Simulation summary

DFT (r2SCAN) predicts that ZnInPS [R3m] (gap: HSE06, wavelength: 589, thickness: 500) has a calculated Kane energy parameter of the lowest vertical band-to-band transition of 3.23 eV.